Calculated properties

Within r²SCAN+rVV10, the band of the O-H stretch of hydrogen-bonded OH bonded to two Al (2 modes per cell) at the reacting site before the step O-H* + HfCl4 → O-HfCl3* + HCl on hydroxylated α-Al2O3(0001), with 15.3 bridging OH per nm² (1.4 nm² cell) is found to have an average length of the stretching bonds of 0.973 angstrom, a Cartesian interatomic force constant along the bond of 43.7 eV/Å² and a d(H···O) of 2.08 angstrom.
Within RPBE//rev-vdW-DF2, scission of surface-bound CHCHCC into surface-bound C2H2 and C2 on Mo(321) is found to have an energy barrier for the surface reaction from the adsorbed initial state of 0.95 eV.
Within r²SCAN+rVV10, Lu/Ta co-doped tetragonal HfO2 (P42/nmc) with 3.12% Lu and 3.12% Ta on the cation sites (unstressed, disorder represented by a single Hf30LuTaO64 quasirandom cell) (remark: not checked against measurements) is found to have a pseudocubic short-axis length of 5.052 angstrom, an intermediate pseudo-cubic cell parameter of 5.053 angstrom and a largest pseudocubic lattice parameter of 5.180 angstrom.
Within DFT-r2SCAN, a P atom occupying a Si lattice site paired with a Ge atom occupying a Si lattice site in beta-trisilicon tetranitride (defect charge of +1) (remark: such values missed their lab check) is found to have a ΔEB(Si 2p) w.r.t. perfect bulk (initial-state approx., 1 atom, 4.4 Å from defect center) of 0.65 eV.
Within DFT-r2SCAN, a self-supporting film (orientation (110), thickness 1.05 nm) of RuAl (ruthenium monoaluminide) (Pm-3m, No. 221) (5 layers of atoms, upper face decorated with ordered nitrogen adatoms at an areal density of 7.9 nm⁻²) (remark: this method missed its lab check on elements' work functions; magnetic here, unlike the bulk, perhaps spuriously) is found to have an average work function of the top and bottom surfaces of 5.25 eV.
Within HSE06 (partly with r²SCAN force constants) + T-matrix and Boltzmann transport, a B atom occupying a Sn lattice site in cassiterite (tin(IV) oxide) (q = -1, B relaxed off-site to a vacancy–interstitial-like geometry, no electron–phonon scattering, defect density 1e20 cm⁻³, T = 300 K, relaxation time approximation) (remark: the same calculation in r2SCAN missed its lab check on dopants that give free carriers; the defect's scattering is probably a little low) is found to have a phonon frequency at 50% thermal conductivity accumulation of 2.2 THz and a phonon MFP Λ at κ_cum/κL = 50% of 77 nm.
The CTB on (10-11) in Y (yttrium) (P6_3/mmc, No. 194) was studied in DFT-r2SCAN (remark: rough), where its dilatation normal to the fault plane equals 0.00 angstrom.
Within r²SCAN+rVV10, a free-standing (111) slab of monoclinic (P21/c) ZrO2 with 5 cation layers (6 H2O adsorbed on each surface per 49 Å² cell) (remark: not checked against measurements; some molecules are loosely bound and turn easily; sensitive to the arrangement of H) is found to have a magnitude of the vacuum potential step across the slab of 0.01 eV and a shift in bulk-based ionization potential from the bare-slab value (averaged over both surfaces) of -1.02 eV.
monoclinic HfO2 (P21/c) (epitaxially strained to the (111) plane of the polar phase at 0% biaxial strain, in its own lowest-energy orientation) was studied in DFT-PBEsol (remark: not checked against measurements; the monoclinic phase is strongly distorted), where its pseudocubic short-axis length equals 5.052 angstrom, its intermediate pseudo-cubic cell parameter equals 5.159 angstrom and its largest pseudocubic lattice parameter equals 5.387 angstrom.
Within PBEsol ΔSCF on r²SCAN+rVV10 geometries, an F atom (in F5W; bonded to W; one of 2 alike) of reacted WF6 (split into F5W (on Al and Ni) and F (on Al)) on clean NiAl(110) surface (coverage 1.08 × 10¹⁴ cm⁻²) (remark: not checked against measurements; other products may be lower) is found to have a F 1s binding energy plus the adsorbate-free surface's work function minus the 1s binding energy of F bonded to W in gaseous WF6 of -3.94 eV.
a single Mo adatom on Ir(111) (unreacted with the surface) was studied in r²SCAN+rVV10 (remark: this method missed its lab check), where its adatom binding energy Eb, free-atom reference (positive = bound) equals 4.83 eV.
Within DFT-r2SCAN, a Ga atom (with a share of the trapped electrons; neighbours O at 1.88, 1.91 and 1.93 Å; nearest metal Ga at 2.67 Å; 1.6 Å from the defect) at an O vacancy (charge 0; the missing O was bonded to 2 Ga and 1 Zn; nearest metals Ga at 1.6 Å, Ga at 1.7 Å, Zn at 2.6 Å, Ga at 3.3 Å and Zn at 3.5 Å) in amorphous InGaZnO4 of low density (5.24 g/cm³) (remark: a learned potential made the glass) is found to have a change in atomic-sphere s occupancy Δns (same atom, with the defect minus without) of 0.09.
The reaction Si-C + H2 → Si-H + H-C of one molecule with one Si-C bond in non-crystalline SiCN hydrogenated to 39 at.% H (cell formula Si36N22C28H54) (at one 1.92 Å bond picked as typical, with the attacked Si bonded to 2 N and 2 C, and the leaving C to 4 Si at angles of 98°, 106° and 108° to the bond, at the transition state) was studied in r²SCAN+rVV10 (remark: the glass is a bond-switching model; other bonds change too), where its net atomic charge on the attacked Si (Bader) equals 2.89 e, its net atomic charge of the leaving C from Bader analysis equals -2.38 e, its Bader charge of the molecule's attacking hydrogen equals -0.47 e and its QTAIM charge of the transferred H atom equals 0.04 e.
the gas-phase dissociative electron attachment e⁻ + TiCpCl → TiCp⁻ + Cl was studied in PBE0-D3(BJ)//ωB97X-D3(BJ) (remark: not checked against measurements; a ground state's spin is unsure), where its thermochemical threshold at 0 K equals 5.11 eV.
ZrO2 + 3.12 at.% Sr (cation basis), orthorhombic Pbca, antipolar, with 1.56% of O sites empty to balance the dopant charge (lattice-matched to the polar phase's (001) plane under +2% biaxial strain, own minimum-energy orientation, cation disorder from a single Zr31SrO63 SQS) was studied in DFT-r2SCAN (remark: not checked against measurements), where its energy above the polar Pca2_1 film equals -19.3 meV per formula unit.
A surface Ru atom (bonded to 2 H and 9 Ru; 0.1 Å above the adsorbate-free surface's top heavy atom) beside intact adsorbed H2 on bare Ru(0001) slab (coverage 0.99 × 10¹⁴ cm⁻²) was studied in r²SCAN+rVV10 (remark: partly dissociated, with a bond stretched by over 18%; at best metastable, as a reacted form is lower), where its interatomic distance between bonded Ru and H atoms equals 1.70 angstrom, its shortest Ru-Ru bond distance equals 2.65 angstrom and its longest Ru-Ru bond distance equals 2.73 angstrom.
Within r²SCAN+rVV10, a Pb atom occupying a Mo lattice site in 2H-moly disulfide (P6_3/mmc, No. 194) is found to have a net atomic charge of Pb from Bader analysis, defect charge state -1 of 1.19 e and a net atomic charge of Pb from Bader analysis, defect charge state -2 of 1.19 e.
Al(CH2CHCH2)(N(CH3)2)2(ads) on RhAl(110) with Al/Rh surface termination was studied in RPBE//rev-vdW-DF2 (remark: the same calculation in rev-vdW-DF2 missed its lab check), where its energy of adsorption (negative = exothermic) equals -1.07 eV and its energy of formation from Al(s), CH4(g), NH3(g) and H2(g) equals 6.88 eV.
polar o-HfO2 with 6.25% of the cations replaced by Sn ((001) film, in-plane biaxial strain -2%, a single quasi-random Hf30Sn2O64 configuration) was studied in r²SCAN+rVV10, where its average volume per cation equals 32.22 Å^3, its mean polar shift of the anions from ideal fluorite positions equals 0.297 angstrom and its mean of the two in-plane normal stresses (positive in tension) equals -10.4 GPa.
Within r²SCAN+rVV10, the reaction Si-N + H2O → Si-OH + H-N of one molecule with one Si-N bond in a-SiN:H ([H] = 20 at.%, cell composition Si44N62H26) (at one 1.79 Å bond picked for a low transition state and for a low product, with the attacked Si bonded to 1 H and 3 N, and the leaving N to 1 H and 2 Si at angles of 109° and 136° to the bond) (remark: the glass is a bond-switching model) is found to have a calculated Eg(Γ) before the molecule arrives of 4.42 eV, a calculated cell bandgap at the Γ point with the molecule adjacent, prior to reaction of 4.30 eV, a calculated Eg(Γ) at the transition state of 4.38 eV and a calculated band gap Eg of the simulation cell (Γ point, product) of 4.33 eV.
Within DFT-r2SCAN, a Zr atom occupying a Be lattice site in bromellite (beryllium monoxide) (remark: the spin is unsure) is found to have a m_loc(Zr), q = +1, PAW-sphere projection of 0.70 μB, a m_loc(Zr), q = 0, PAW-sphere projection of 1.28 μB and a m_loc(Zr), q = -1, PAW-sphere projection of 0.62 μB.
Within r²SCAN with spin–orbit coupling + Boltzmann transport with a constant mean free path, YRu2Ge2 (I4/mmm, No. 139) (relaxed using the r2SCAN functional) (remark: the same calculation in r2SCAN missed its lab check) is found to have a weak-field ordinary Hall coefficient at 295 K with the magnetic field along the a axis of 2.74 ×10⁻¹⁰ m³/C, a normal Hall coefficient at 295 K in a weak magnetic field parallel to c (negative for n-type conduction) of 0.510 ×10⁻¹⁰ m³/C and a 295 K ordinary Hall coeff. (low field, avg. over directions, − for electrons, + for holes) of 2.00 ×10⁻¹⁰ m³/C.
An O atom (neighbours Zn at 2.02 Å (which has 4 O), In at 2.14 Å (5 O), Zn at 2.24 Å (5 O), In at 2.36 Å (6 O)) in amorphous In-Ga-Zn oxide (In:Ga:Zn = 5:1:6) (defect-free, quenched sample 4, 1 eV broadening, energy scale calibrated to ZnO's measured peak) was studied in LAK with a full core hole on r²SCAN geometries (remark: such values missed their lab check; a learned potential made the glass), where its leading-edge position of the O K-edge XAS at σ_abs = 0.25 Mb equals 531.22 eV, its O K-edge XAS intensity-weighted average energy (IWAE, 528–548 eV) equals 537.79 eV and its oxygen K-shell absorption peak energy Ep (only peak) equals 535.3 eV.
Within scalar-relativistic LDA, an isolated pair of neutral Cl and Se atoms (lowest electronic state found, head-on collision, by centre-of-mass energy) (remark: not checked against measurements) is found to have a r_min at 1 eV of 1.631 angstrom, a r_min at 3 eV of 1.572 angstrom, a r_min at 10 eV of 1.442 angstrom, a r_min at 30 eV of 1.258 angstrom, a r_min at 100 eV of 1.003 angstrom and a r_min at 300 eV of 0.745 angstrom.